First-principles data

r2SCAN + Landauer transport predicts that the Σ13 (320)[001] symmetric tilt grain boundary in bcc Ta (remark: this method missed its lab check) has an areal resistance of 0.601 fΩ m², a mean electron reflectance of 50.9 % and an area-normalised Landauer conductance, G/A of 0.8470 ×10¹⁵ S/m².